DFT results

a-InGaZnO4, O atom (bonded to 2 In and 2 Zn at 1.89 to 2.21 Å), pristine, quenched model 3; r²SCAN (remark: such values missed their lab check; a learned potential made the glass); ¹⁷O quadrupole coupling constant (C_Q): 2.49 MHz; η (EFG): 0.71